Simulation summary

C6H6Cl2CuN4 (space group P21) by r²SCAN+rVV10 shifted to the HSE06 gap → direct optical absorption onset E_onset at 1 μm⁻¹ 2.93 eV, computed absorption onset energy minus bandgap 0.06 eV, direct optical absorption onset E_onset at 10 μm⁻¹ 4.72 eV, α at 589 nm (direct transitions only) 0.00 per μm, photovoltaic efficiency limit of a 0.5 μm film from direct optical transitions 3.7 %
C10H16O4S2 (space group P-1) by r²SCAN+rVV10 shifted to the HSE06 gap → direct optical absorption onset E_onset at 1 μm⁻¹ 4.88 eV, computed absorption onset energy minus bandgap 0.13 eV, direct optical absorption onset E_onset at 10 μm⁻¹ 5.31 eV, α at 589 nm (direct transitions only) 0.00 per μm, photovoltaic efficiency limit of a 0.5 μm film from direct optical transitions 0.0 %
GaH4Br (space group P1) by r²SCAN+rVV10 shifted to the HSE06 gap → direct optical absorption onset E_onset at 1 μm⁻¹ 4.10 eV, computed absorption onset energy minus bandgap 0.39 eV, direct optical absorption onset E_onset at 10 μm⁻¹ 4.23 eV, α at 589 nm (direct transitions only) 0.00 per μm, photovoltaic efficiency limit of a 0.5 μm film from direct optical transitions 0.0 %
NaPb2SbBr8 (space group P2/m) by r²SCAN+rVV10 shifted to the HSE06 gap → direct optical absorption onset E_onset at 1 μm⁻¹ 3.03 eV, computed absorption onset energy minus bandgap 0.36 eV, direct optical absorption onset E_onset at 10 μm⁻¹ 3.12 eV, α at 589 nm (direct transitions only) 0.00 per μm, photovoltaic efficiency limit of a 0.5 μm film from direct optical transitions 3.6 %
C9H12N2O5 (space group P21) by r²SCAN+rVV10 shifted to the HSE06 gap → direct optical absorption onset E_onset at 1 μm⁻¹ 4.08 eV, computed absorption onset energy minus bandgap 0.14 eV, direct optical absorption onset E_onset at 10 μm⁻¹ 4.08 eV, α at 589 nm (direct transitions only) 0.00 per μm, photovoltaic efficiency limit of a 0.5 μm film from direct optical transitions 0.0 %
Ba8Hf3Sb4O24 (space group I4/mmm) by r²SCAN shifted to the HSE06 gap → direct optical absorption onset E_onset at 1 μm⁻¹ 5.67 eV, computed absorption onset energy minus bandgap 0.46 eV, direct optical absorption onset E_onset at 10 μm⁻¹ 6.37 eV, α at 589 nm (direct transitions only) 0.00 per μm, photovoltaic efficiency limit of a 0.5 μm film from direct optical transitions 0.0 %
Cs5ReO6 (space group C2/m) by r²SCAN shifted to the HSE06 gap → direct optical absorption onset E_onset at 1 μm⁻¹ 3.92 eV, computed absorption onset energy minus bandgap 0.31 eV, direct optical absorption onset E_onset at 10 μm⁻¹ 4.10 eV, α at 589 nm (direct transitions only) 0.00 per μm, photovoltaic efficiency limit of a 0.5 μm film from direct optical transitions 0.1 %
RbCoIrCl6 (space group C2) by r²SCAN+U+rVV10 shifted to the HSE06 gap → direct optical absorption onset E_onset at 1 μm⁻¹ 3.58 eV, computed absorption onset energy minus bandgap 0.08 eV, direct optical absorption onset E_onset at 10 μm⁻¹ 4.06 eV, α at 589 nm (direct transitions only) 0.00 per μm, photovoltaic efficiency limit of a 0.5 μm film from direct optical transitions 0.8 %
FeSb(PO4)2 (space group P21/m) by r²SCAN+U+rVV10 shifted to the HSE06 gap → direct optical absorption onset E_onset at 1 μm⁻¹ 2.95 eV, computed absorption onset energy minus bandgap 0.02 eV, direct optical absorption onset E_onset at 10 μm⁻¹ 3.41 eV, α at 589 nm (direct transitions only) 0.00 per μm, photovoltaic efficiency limit of a 0.5 μm film from direct optical transitions 5.1 %
SrP8N14 (space group Cmcm) by r²SCAN shifted to the HSE06 gap → direct optical absorption onset E_onset at 1 μm⁻¹ 6.10 eV, computed absorption onset energy minus bandgap 0.52 eV, direct optical absorption onset E_onset at 10 μm⁻¹ 6.56 eV, α at 589 nm (direct transitions only) 0.00 per μm, photovoltaic efficiency limit of a 0.5 μm film from direct optical transitions 0.0 %
CuZnF4 (space group Cmmm) by r²SCAN shifted to the HSE06 gap → direct optical absorption onset E_onset at 1 μm⁻¹ 4.10 eV, computed absorption onset energy minus bandgap 0.12 eV, direct optical absorption onset E_onset at 10 μm⁻¹ 5.44 eV, α at 589 nm (direct transitions only) 0.00 per μm, photovoltaic efficiency limit of a 0.5 μm film from direct optical transitions 0.0 %
Tl2PbI2Cl2 (space group I4/mmm) by r²SCAN+rVV10 shifted to the HSE06 gap → direct optical absorption onset E_onset at 1 μm⁻¹ 2.99 eV, computed absorption onset energy minus bandgap 0.01 eV, direct optical absorption onset E_onset at 10 μm⁻¹ 3.58 eV, α at 589 nm (direct transitions only) 0.00 per μm, photovoltaic efficiency limit of a 0.5 μm film from direct optical transitions 4.7 %
K3Fe2(PO4)3 (space group C2/c) by r²SCAN+U shifted to the HSE06 gap → direct optical absorption onset E_onset at 1 μm⁻¹ 3.83 eV, computed absorption onset energy minus bandgap 0.01 eV, direct optical absorption onset E_onset at 10 μm⁻¹ 4.16 eV, α at 589 nm (direct transitions only) 0.00 per μm, photovoltaic efficiency limit of a 0.5 μm film from direct optical transitions 0.2 %
CuNiGe2O6 (space group C2/c) by r²SCAN+U shifted to the HSE06 gap → direct optical absorption onset E_onset at 1 μm⁻¹ 3.64 eV, computed absorption onset energy minus bandgap 0.12 eV, direct optical absorption onset E_onset at 10 μm⁻¹ 5.05 eV, α at 589 nm (direct transitions only) 0.00 per μm, photovoltaic efficiency limit of a 0.5 μm film from direct optical transitions 0.6 %
Ce2O(AsO4)2 (space group Cmce) by r²SCAN shifted to the HSE06 gap → direct optical absorption onset E_onset at 1 μm⁻¹ 3.89 eV, computed absorption onset energy minus bandgap 0.08 eV, direct optical absorption onset E_onset at 10 μm⁻¹ 3.99 eV, α at 589 nm (direct transitions only) 0.00 per μm, photovoltaic efficiency limit of a 0.5 μm film from direct optical transitions 0.1 %
C4H6O3S2 (space group P21/c) by r²SCAN+rVV10 shifted to the HSE06 gap → direct optical absorption onset E_onset at 1 μm⁻¹ 4.18 eV, computed absorption onset energy minus bandgap 0.00 eV, direct optical absorption onset E_onset at 10 μm⁻¹ 4.32 eV, α at 589 nm (direct transitions only) 0.00 per μm, photovoltaic efficiency limit of a 0.5 μm film from direct optical transitions 0.0 %
Li4MnNb2WO12 (space group P1) by r²SCAN+U shifted to the HSE06 gap → direct optical absorption onset E_onset at 1 μm⁻¹ 3.34 eV, computed absorption onset energy minus bandgap 0.13 eV, direct optical absorption onset E_onset at 10 μm⁻¹ 3.55 eV, α at 589 nm (direct transitions only) 0.00 per μm, photovoltaic efficiency limit of a 0.5 μm film from direct optical transitions 2.0 %
LiPuClF4 (space group C2/m) by r²SCAN shifted to the HSE06 gap → direct optical absorption onset E_onset at 1 μm⁻¹ 2.87 eV, computed absorption onset energy minus bandgap 0.02 eV, direct optical absorption onset E_onset at 10 μm⁻¹ 3.19 eV, α at 589 nm (direct transitions only) 0.00 per μm, photovoltaic efficiency limit of a 0.5 μm film from direct optical transitions 5.9 %
MgCoCl4·8H2O (space group P-1) by r²SCAN+U+rVV10 shifted to the HSE06 gap → direct optical absorption onset E_onset at 1 μm⁻¹ 5.58 eV, computed absorption onset energy minus bandgap 0.72 eV, direct optical absorption onset E_onset at 10 μm⁻¹ 6.54 eV, α at 589 nm (direct transitions only) 0.00 per μm, photovoltaic efficiency limit of a 0.5 μm film from direct optical transitions 0.0 %
M-NdNbO4 by r²SCAN shifted to the HSE06 gap (remark: 4f levels left out) → direct optical absorption onset E_onset at 1 μm⁻¹ 5.38 eV, computed absorption onset energy minus bandgap 0.09 eV, direct optical absorption onset E_onset at 10 μm⁻¹ 5.77 eV, α at 589 nm (direct transitions only) 0.00 per μm, photovoltaic efficiency limit of a 0.5 μm film from direct optical transitions 0.0 %
NaInCl3 (space group R3) by r²SCAN+rVV10 shifted to the HSE06 gap → direct optical absorption onset E_onset at 1 μm⁻¹ 3.57 eV, computed absorption onset energy minus bandgap 0.14 eV, direct optical absorption onset E_onset at 10 μm⁻¹ 3.59 eV, α at 589 nm (direct transitions only) 0.00 per μm, photovoltaic efficiency limit of a 0.5 μm film from direct optical transitions 0.9 %
C16H22F4I2N2 (space group P-1) by r²SCAN+rVV10 shifted to the HSE06 gap → direct optical absorption onset E_onset at 1 μm⁻¹ 4.84 eV, computed absorption onset energy minus bandgap 0.12 eV, direct optical absorption onset E_onset at 10 μm⁻¹ 4.90 eV, α at 589 nm (direct transitions only) 0.00 per μm, photovoltaic efficiency limit of a 0.5 μm film from direct optical transitions 0.0 %
CsRbSiSeS2 (space group C2/m) by r²SCAN+rVV10 shifted to the HSE06 gap → direct optical absorption onset E_onset at 1 μm⁻¹ 4.11 eV, computed absorption onset energy minus bandgap 0.48 eV, direct optical absorption onset E_onset at 10 μm⁻¹ 4.62 eV, α at 589 nm (direct transitions only) 0.00 per μm, photovoltaic efficiency limit of a 0.5 μm film from direct optical transitions 0.0 %
TlReO2F4 (space group P-421m) by r²SCAN+rVV10 shifted to the HSE06 gap → direct optical absorption onset E_onset at 1 μm⁻¹ 3.92 eV, computed absorption onset energy minus bandgap 0.11 eV, direct optical absorption onset E_onset at 10 μm⁻¹ 4.92 eV, α at 589 nm (direct transitions only) 0.00 per μm, photovoltaic efficiency limit of a 0.5 μm film from direct optical transitions 0.1 %
Na2AgScCl6 (space group R3) by r²SCAN+rVV10 shifted to the HSE06 gap → direct optical absorption onset E_onset at 1 μm⁻¹ 4.70 eV, computed absorption onset energy minus bandgap 0.12 eV, direct optical absorption onset E_onset at 10 μm⁻¹ 4.74 eV, α at 589 nm (direct transitions only) 0.00 per μm, photovoltaic efficiency limit of a 0.5 μm film from direct optical transitions 0.0 %
CsRbZnBr4 (space group P21/m) by r²SCAN+rVV10 shifted to the HSE06 gap → direct optical absorption onset E_onset at 1 μm⁻¹ 5.09 eV, computed absorption onset energy minus bandgap 0.08 eV, direct optical absorption onset E_onset at 10 μm⁻¹ 5.78 eV, α at 589 nm (direct transitions only) 0.00 per μm, photovoltaic efficiency limit of a 0.5 μm film from direct optical transitions 0.0 %
KTlReCl6 (space group P-31c) by r²SCAN+rVV10 shifted to the HSE06 gap → direct optical absorption onset E_onset at 1 μm⁻¹ 3.02 eV, computed absorption onset energy minus bandgap 0.06 eV, direct optical absorption onset E_onset at 10 μm⁻¹ 3.17 eV, α at 589 nm (direct transitions only) 0.00 per μm, photovoltaic efficiency limit of a 0.5 μm film from direct optical transitions 2.9 %
Pb2UTeO8 (space group P21/c) by r²SCAN shifted to the HSE06 gap → direct optical absorption onset E_onset at 1 μm⁻¹ 3.76 eV, computed absorption onset energy minus bandgap 0.27 eV, direct optical absorption onset E_onset at 10 μm⁻¹ 4.48 eV, α at 589 nm (direct transitions only) 0.00 per μm, photovoltaic efficiency limit of a 0.5 μm film from direct optical transitions 0.5 %
NaLi2TlF6 (space group R3) by r²SCAN shifted to the HSE06 gap → direct optical absorption onset E_onset at 1 μm⁻¹ 5.43 eV, computed absorption onset energy minus bandgap 0.33 eV, direct optical absorption onset E_onset at 10 μm⁻¹ 5.82 eV, α at 589 nm (direct transitions only) 0.00 per μm, photovoltaic efficiency limit of a 0.5 μm film from direct optical transitions 0.0 %
KTl2InCl6 (space group R-3) by r²SCAN+rVV10 shifted to the HSE06 gap → direct optical absorption onset E_onset at 1 μm⁻¹ 5.06 eV, computed absorption onset energy minus bandgap 0.30 eV, direct optical absorption onset E_onset at 10 μm⁻¹ 5.19 eV, α at 589 nm (direct transitions only) 0.00 per μm, photovoltaic efficiency limit of a 0.5 μm film from direct optical transitions 0.0 %
KWSbO6 (space group Ima2) by r²SCAN shifted to the HSE06 gap → direct optical absorption onset E_onset at 1 μm⁻¹ 4.71 eV, computed absorption onset energy minus bandgap 0.26 eV, direct optical absorption onset E_onset at 10 μm⁻¹ 4.96 eV, α at 589 nm (direct transitions only) 0.00 per μm, photovoltaic efficiency limit of a 0.5 μm film from direct optical transitions 0.0 %
Ca3SiO4Cl2 (space group P21/c) by r²SCAN shifted to the HSE06 gap → direct optical absorption onset E_onset at 1 μm⁻¹ 6.57 eV, computed absorption onset energy minus bandgap 0.28 eV, direct optical absorption onset E_onset at 10 μm⁻¹ 7.20 eV, α at 589 nm (direct transitions only) 0.00 per μm, photovoltaic efficiency limit of a 0.5 μm film from direct optical transitions 0.0 %